First-principles data

Se-doped AlP (F-43m, 6.25% of P sites substituted, 1.5×10²¹ cm⁻³), periodic array of neutral dopants, at the undoped r2SCAN lattice, no spin-orbit coupling / TASK on r2SCAN geometries (remark: not checked against measurements) / Fermi energy above the conduction band edge for jellium doping of the pure host to the same electron density: 0.567 eV